## gas-phase dissociative ionization e⁻ + AsH2Et → AsHEt⁺ + H + 2 e⁻
CCSD(T)//ωB97X-D3(BJ) results
remark: not checked against measurements
thermochemical onset at 0 K: 11.07 eV